DFT results

| crystal | space group | case | functional | remark | defect formation energy [eV] |
|---|---|---|---|---|---|
| MgMn2Cl6 | C2/m | neutral Cl vacancy (next to 3 Mn), 36-atom cell, from the pure elements | rVV10 | not the ground state | 3.73 |
| CrMo7 | #166 | neutral vacant Mo site (site 1 of 3), supercell of 32 atoms, under chromium-rich conditions | HSE | doubtful: it includes the strain energy of another functional's geometry | 3.69 |
| BaFeO8S2 | #147 | neutral vacant O site (3-fold site), 36-atom host supercell, chemical potentials taken from the elemental phases | r²SCAN | - | 2.76 |
| InNi5Te | #123 | neutral vacant Ni site (12-fold site), 28-atom host supercell, chemical potentials taken from the elemental phases | PET-OMat-S (machine-learned potential) | - | 0.69 |
| Pt2Ru | #139 | neutral interstitial H, supercell of 27 atoms, under ruthenium-rich conditions | SevenNet-l3i5 (machine-learned potential) | - | 0.94 |
| Cd2HgS4Zn | #1 | neutral vacant Cd site (site 2 of 2), 32-atom host supercell, chemical potentials taken from the elemental phases | HSE | doubtful: it includes the strain energy of another functional's geometry | 5.09 |
| InN2Sc | #15 | neutral interstitial Li, 32-atom host supercell, chemical potentials taken from the elemental phases | r²SCAN | - | 3.32 |
| CrN6Ti3Zr2 | #38 | neutral vacant Ti site (site 3 of 3), 24-atom host supercell, chemical potentials taken from the elemental phases | r²SCAN | doubtful: it includes the strain energy of another functional's geometry | 2.94 |
| AlAs3Ga2 | #146 | neutral vacant As site (site 2 of 4), 48-atom host supercell, chemical potentials taken from the elemental phases | HSE | doubtful: it includes the strain energy of another functional's geometry | 4.24 |
| CaPd3S4 | Pm-3n | neutral Pd vacancy, 32-atom cell, from the pure elements | DFT-LDA | doubtful: it includes the strain energy of another functional's geometry | 2.49 |
| Ta4Rh3 | P6/mmm | neutral Ta-on-Rh antisite, 28-atom cell, Ta-rich | MACE-MPA-0 (machine-learned potential) | - | -0.29 |
| AsGa6InSb6 | #1 | neutral vacant Ga site (site 3 of 6), 42-atom host supercell, chemical potentials taken from the elemental phases | r2SCAN+D3(BJ) | - | 2.56 |
| silver metaantimonate | #12 | neutral vacant O site (site 2 of 2), 30-atom host supercell, chemical potentials taken from the elemental phases | HSE | doubtful: it includes the strain energy of another functional's geometry | 3.22 |
| AgGe2Sr2 | #12 | neutral interstitial C, 30-atom host supercell, chemical potentials taken from the elemental phases | GGA-PBEsol | - | 1.97 |
| RuTiZn | #107 | neutral vacant Zn site, 27-atom host supercell, chemical potentials taken from the elemental phases | TM | doubtful: it includes the strain energy of another functional's geometry | 2.61 |
| CuKS | #194 | neutral Cu interstitial, 24-atom host supercell, chemical potentials taken from the elemental phases | r²SCAN | - | 3.02 |
| CdHg3Te4 | #115 | neutral vacant Te site (next to 4 Hg), 32-atom host supercell, chemical potentials taken from the elemental phases | GGA-PBEsol | - | 1.84 |
| PdS4U2 | #43 | neutral S antisite on the Pd site, 28-atom host supercell, chemical potentials taken from the elemental phases | PET-OMat-S+D3(BJ) (machine-learned potential) | - | 0.16 |
| molybdenum mononitride | #194 | neutral vacant Mo site (site 2 of 2), supercell of 32 atoms, under nitrogen-rich conditions | DFT-LDA | doubtful: it includes the strain energy of another functional's geometry | -0.75 |
| Al2Au7Cu | #139 | neutral Cu antisite on the Al site, 30-atom host supercell, chemical potentials taken from the elemental phases | BEEF-vdW | doubtful: it includes the strain energy of another functional's geometry | 0.95 |
| AuIn2Na3 | #227 | neutral vacant Au site, 24-atom host supercell, chemical potentials taken from the elemental phases | r²SCAN | - | 1.55 |
| Al3AuLa3Si2 | #157 | neutral La antisite on the Al site, 27-atom host supercell, chemical potentials taken from the elemental phases | HSE | doubtful: it includes the strain energy of another functional's geometry | 1.16 |
| C3N3Nb2Zr4 | #12 | neutral vacant C site (site 2 of 2), 36-atom host supercell, chemical potentials taken from the elemental phases | HSE | doubtful: it includes the strain energy of another functional's geometry | 1.74 |
| AuO3Sc | #65 | neutral vacant Au site (site 2 of 2), 30-atom host supercell, chemical potentials taken from the elemental phases | r2SCAN+D3(BJ) | - | 4.26 |